Relaxed structures from a DFT study of the aqueous cleavage of the Si-Si bond of SiHF2-SiH3 (a cluster model of silicon) by water (helped by H3PO4); 3 further explicit waters

They can include metastable forms and fragments. Learned potentials proposed many of the starting structures.

The reactants' complex (2 F, 15 H, 8 O, 1 P and 2 Si atoms, singlet), relaxed in B3LYP-D4 in a continuum of water:
28
pbc="F F F"
F -2.225 -0.747 -0.893
Si -1.29 -0.071 -2.05
F -2.372 -0.017 -3.282
Si 0.448 -1.465 -2.765
O -1.515 2.217 1.47
O 0.361 -2.271 1.213
P 0.438 -0.714 1.186
O 1.743 -0.466 2.014
O -0.805 -0.217 2.01
O 0.481 -0.088 -0.175
O -1.767 -3.342 0.219
O 0.826 2.615 0.085
O 2.564 1.982 2.081
H -1.087 1.349 -1.732
H 0.133 -2 -4.118
H 0.616 -2.605 -1.834
H 1.702 -0.679 -2.854
H -1.573 2.769 2.265
H -0.732 2.554 0.971
H -0.47 -2.702 0.809
H 2.09 0.496 2.044
H -1.102 0.741 1.818
H -2.18 -2.602 -0.261
H -1.552 -3.996 -0.466
H 0.756 1.672 -0.199
H 0.967 3.138 -0.719
H 3.497 2.07 1.828
H 2.048 2.375 1.334

The products' complex (2 F, 15 H, 8 O, 1 P and 2 Si atoms, singlet), relaxed in B3LYP-D4 in a continuum of water:
28
pbc="F F F"
F -0.324 -1.37 4.332
Si -1.162 -1.213 2.975
F -1.324 -2.719 2.421
Si 0.865 3.018 0.458
O -1.547 2.654 -3.039
O 1.169 -0.311 -1.559
P -0.404 -0.429 -1.589
O -0.765 -1.945 -1.764
O -1.043 0.216 -0.401
O -0.838 0.178 -2.955
O -0.27 -0.33 1.978
O 2.03 -1.313 0.727
O 0.369 -3.442 0.019
H -2.498 -0.708 3.283
H 1.569 4.266 0.852
H 0.652 3.033 -1.009
H -0.44 2.959 1.158
H -1.616 2.972 -3.954
H -0.882 3.229 -2.624
H 1.589 -0.646 -0.707
H -0.355 -2.568 -1.063
H 1.698 1.854 0.833
H -0.592 -0.09 1.04
H -1.094 1.166 -2.971
H 2.931 -1.197 1.067
H 1.425 -0.897 1.378
H -0.223 -3.529 0.785
H 1.081 -2.836 0.327

An intermediate (2 F, 15 H, 8 O, 1 P and 2 Si atoms, singlet), relaxed in B3LYP-D4 in a continuum of water:
28
pbc="F F F"
F -0.788 1.597 -1.682
Si 0.783 1.591 -0.884
F 2.363 1.617 -0.088
Si 1.619 -0.066 -2.328
O -3.4 -0.167 0.942
O -1.355 -0.023 2.342
P 0.045 0.081 1.72
O 0.959 0.519 2.882
O 0.574 -1.267 1.181
O 0.005 1.117 0.58
O 3.369 0.968 2.295
O -0.704 -2.451 -0.611
O -2.381 -0.53 -1.514
H 0.853 3.058 -1.042
H 2.368 -1.109 -1.579
H 0.577 -0.738 -3.149
H 2.584 0.57 -3.271
H -2.219 -0.071 1.72
H -3.12 -0.281 -0.007
H -1.832 0.272 -1.681
H 1.973 0.662 2.684
H 0.022 -1.767 0.432
H 3.916 0.167 2.264
H 3.201 1.213 1.356
H -1.351 -1.805 -0.999
H -1.24 -3.165 -0.232
H -3.895 0.668 0.973
H -2.928 -0.659 -2.303

An intermediate (2 F, 15 H, 8 O, 1 P and 2 Si atoms, singlet), relaxed in B3LYP-D4 in a continuum of water:
28
pbc="F F F"
F -2.232 -1.469 -0.724
Si -2.213 -0.09 0.363
F -2.177 1.276 1.534
Si -1.668 1.459 -1.324
O -0.952 -0.842 1.232
O 3.314 -1.97 -0.906
P 2.098 -1.033 -0.519
O 2.646 0.13 0.237
O 1.383 -0.566 -1.822
O 1.13 -1.957 0.283
O 0.011 2.608 2.241
O 1.873 0.964 2.472
O -0.482 -2.077 -2.653
H -3.6 -0.387 0.789
H -1.516 0.88 -2.686
H -2.729 2.504 -1.408
H -0.401 2.165 -0.985
H 0.272 -1.519 0.643
H -0.654 -0.342 2.008
H 3.099 -2.725 -1.482
H 1.069 1.649 2.356
H 0.644 -1.184 -2.201
H -0.824 2.155 1.967
H 0.21 3.241 1.532
H 2.168 0.596 1.543
H 1.562 0.213 3.008
H -0.84 -1.785 -3.506
H -1.192 -1.895 -1.993

An intermediate (2 F, 15 H, 8 O, 1 P and 2 Si atoms, singlet), relaxed in B3LYP-D4 in a continuum of water:
28
pbc="F F F"
F -0.63 -1.163 4.34
Si -0.891 -0.79 2.802
F -1.134 -2.222 2.111
Si 0.228 2.785 0.68
O -1.063 2.646 -3.004
O 0.978 -0.275 -1.611
P -0.565 -0.586 -1.649
O -0.882 -2.05 -1.664
O -1.217 0.103 -0.401
O -1.083 0.084 -2.952
O 0.451 -0.106 2.221
O 2.04 -1.535 0.492
O 0.409 -3.447 -0.06
H -2.107 0.009 2.693
H 1.687 3.188 0.667
H -0.232 3.544 -0.556
H -0.305 3.728 1.737
H -0.408 2.992 -3.632
H -0.771 2.974 -2.13
H 1.475 -0.699 -0.852
H -0.179 -2.903 -0.761
H -0.716 0.92 -0.006
H 0.345 0.733 1.651
H -1.061 1.111 -2.981
H 2.989 -1.637 0.669
H 1.647 -1.035 1.246
H -0.148 -3.578 0.732
H 1.144 -2.791 0.215
